Computed values

DFT (r2SCAN) gives ordered Al₀.₂₅Ga₀.₇₅As₀.₂₅Sb₀.₇₅ (P3m1) (biaxial ε∥ = -1%, (0001) plane) an ε⊥ (normal to the (0001) plane) of 0.385 %.

SevenNet-0 (machine-learned potential) gives Ru₃Hf₃GeSi₂ (P-62m) an enthalpy of formation of -0.90 eV per atom.

DFT (PBEsol) gives ordered Zr₀.₅Ti₀.₅O₂ (P-42₁m) (-1% [001] uniaxial strain) a static relative permittivity of 181.0. In experiments on unstrained Zr0.5Ti0.5O2 (Pbcn), the static permittivity is 39 (ceramic).

CAM-B3LYP predicts that Sb₂SO₅ (Cm) (P = 5 GPa) has a calculated band gap of 6.07 eV.

optB86b-vdW predicts that TaNb5C3Te6 (Cm) (on the lattice of TaNb5C3Se6) has a N(E) within ~0.4 eV of EF of 0.323 states/eV per atom.

PET-OMat-S (machine-learned potential) predicts that Al₃FeMn₂ (P4/mmm) (biaxial ε∥ = +2%, (001) plane) has an E_strain of 2.256 meV atom⁻¹ and an average of the two in-plane principal stresses (tension taken as positive) of 1.446 GPa.

vdW-DF-C09 gives AlNiMoTa (F-43m) a cell volume per atom of 14.5 Å3/atom.

DFT (r2SCAN) predicts that ordered Ta₃Ga₀.₅Al₀.₅ (P-6m2) (lattice parameters set to Zr₆GaAl values) has a calculated band gap of 0.00 eV.

DFT (PBEsol) predicts that NaAgS (Cmme) has an enthalpy of formation of -0.58 eV per atom.

PET-OMat-S (machine-learned potential) predicts that Pd₂Ir₇ (P-62m) has a cell volume per atom of 14.8 Å3/atom.

DFT (r2SCAN) gives Co₂CrGe (P4/mmm) (biaxial ε∥ = +1.6%, (110) plane) a N(E) within ~0.2 eV of EF of 0.412 states/eV per atom, an average Fermi velocity of 2.881 10⁵ m/s, a spin polarisation near the Fermi level of 71.76 %, a largest local magnetic moment (spin contribution) of 2.321 μ_B, an E_strain of 5.122 meV atom⁻¹ and an average of the two in-plane principal stresses (tension taken as positive) of 4.476 GPa.

PBEsol+DMFT predicts that Fe₅Ge₂Si (Fmmm) (remark: not the ground state) has a long-time d-shell moment in the paramagnet (maximum over sites) of 2.398 μ_B and an instantaneous d-shell moment (maximum over sites) of 2.637 μ_B.